{"compound": "bare (0001)-oriented ruthenium surface", "system": "surface Ru atom (bonded to 9 Ru, and to Co of the adsorbate; level with the adsorbate-free surface's top heavy atom) beside reacted CoCp(CO)2 (split into C6H5CoO (on Ru) and CO (on Ru)), θ = 0.99 nm⁻²", "method": "RPBE ΔSCF on r2SCAN+rVV10 geometries", "remark": "its lab check passed, but had no case like this; other products may be lower", "core-level Ru 3d5/2 binding energy (from the Fermi level, calibrated to one measured line) [eV]": 279.77, "core-level Ru 3d5/2 binding-energy shift (relative to the substrate's own line) [eV]": -0.23}
{"compound": "bare RuAl(110)", "system": "surface Ru atom (bonded to 6 Al and 4 Ru, and to N of the adsorbate; 0.2 Å above the adsorbate-free surface's top heavy atom) beside intact adsorbed HNMe2, coverage 1.00 per nm²", "method": "RPBE ΔSCF on r2SCAN+rVV10 geometries", "remark": "its lab check passed, but had no case like this; its calibration, in a metal, may not carry over", "core-level Ru 3d5/2 binding energy (from the Fermi level, calibrated to one measured line) [eV]": 278.91}